Computed values

3R-NbS2 (R3m), sheet, 2 layers by LDA -> DOS near E_F (about ±0.2 eV) 0.905 states/eV per atom
BiSb3Se2Te4, sheet by PBE -> conduction band minimum below the vacuum level 4.52 eV
FeB-type zirconium monosilicide(010) surface, slab thickness = 5.7 Å by PW91 (remark: doubtful: it includes the strain energy of another functional's geometry) -> surface energy per unit area 1.76 J/m²
MgSnO2 (#6), neutral magnesium on the tin site (site 1 of 3), relative to the pure elements, supercell of 24 atoms by rev-vdW-DF2 -> ΔE_f -2.08 eV
Ge3Si3N8 (#6), carbon substituting for nitrogen (site 7 of 8), sublattice concentration 1/16 by r2SCAN -> cell parameter a 7.869 Å, unit-cell parameter b 3.012 Å, lattice constant c 7.840 Å, mean dopant–neighbour distance over the 3 closest atoms 1.846 Å, ΔV_atom/V_atom 1.382 %
gallium(II) selenide (GaSe), silicon substituting for gallium in a sheet, +2% in-plane biaxial strain, 1 in 18 substituted by PBEsol (remark: doubtful) -> net spin magnetization integrated over the cell 0.496 Bohr magnetons, largest on-site spin moment 0.027 Bohr magnetons
NaYBi (#139) by revPBE -> DOS near E_F (about ±0.4 eV) 0.471 states/eV per atom
Mo6GaAl (#200), neutral molybdenum on the aluminum site, 32-atom supercell by PBEsol -> DOS near E_F (about ±0.4 eV) 0.534 states/eV per atom
SnGe2STe2(010) surface (#8), slab thickness = 6.3 Å by PBE -> surface energy per unit area 0.30 J/m²
HfSSe (Cm) by PBE0@PBE -> computed smallest valence-to-conduction band gap at the same k-point 2.481 eV
BiSbBr6 (#146) by optB88-vdW -> incompressibility 13 GPa
scheelite-type HfSiO4 (I41/a), (001) surface, 7.9 Å film by PBE -> E_vac − E_VBM 7.43 eV